Simulation summary

| compound | space group | case | method | remark | result |
|---|---|---|---|---|---|
| Zr3Cd3Cu2 | P-62m | - | PET-OMAD-S (machine-learned potential) | doubtful: it relaxed to a cell whose proportions differ from the given one's by over 8% | lowest optical phonon at the zone centre (negative if imaginary) 77.07 cm⁻¹ |
| BeZn₂CdSe₄ | P4̄2m | - | r²SCAN | - | lowest optical phonon at the zone centre (negative if imaginary) 59.29 cm⁻¹; mean electronic relative permittivity 6.237; long-wavelength refractive index (mean over directions) 2.497 |
| α-N | Pa3̄ | pressurized to 3 GPa | rVV10 | doubtful: the result may have an error that comes from the set-up or the analysis | lowest optical phonon at the zone centre (negative if imaginary) 25.89 cm⁻¹ |
| infinite-layer CaCuO₂ | - | - | rev-vdW-DF2 | - | lowest optical phonon at the zone centre (negative if imaginary) 142.3 cm⁻¹ |
| NaMgAs | F4̄3m | - | PBEsol | - | lowest optical phonon at the zone centre (negative if imaginary) 206.4 cm⁻¹; mean lattice thermal conductivity at 300 K 4.931 W/(m K); mean lattice thermal conductivity at 300 K with a single isotope of each element 4.967 W/(m K) |
| MgLu₂Ag | Fm3̄m | - | PBEsol | - | lowest optical phonon at the zone centre (negative if imaginary) 73.05 cm⁻¹; electrons' mean free path at 300 K 3.788 nm |
| CrCo₅ | Cmmm | - | PET-OMat-S (machine-learned potential) | - | lowest optical phonon at the zone centre (negative if imaginary) 174.8 cm⁻¹ |
| Cs2RbPF6 | Fm-3m | - | PBEsol | - | lowest optical phonon at the zone centre (negative if imaginary) -156.1 cm⁻¹; mean electronic relative permittivity 2.589; long-wavelength refractive index (mean over directions) 1.609; birefringence (extraordinary less ordinary index) 0.000 |
| Sc₂CF₂ | R3̄m | - | rVV10 | - | lowest optical phonon at the zone centre (negative if imaginary) 166.1 cm⁻¹ |
| SnGe₄SSe₄ | R3m | - | PBEsol | - | lowest optical phonon at the zone centre (negative if imaginary) 45.65 cm⁻¹ |
| CdIn4Sb4Se | R3m | - | r²SCAN | - | lowest optical phonon at the zone centre (negative if imaginary) 24.93 cm⁻¹ |
| Y2Ir2Ga | Immm | - | HSE06 | - | lowest optical phonon at the zone centre (negative if imaginary) 84.74 cm⁻¹ |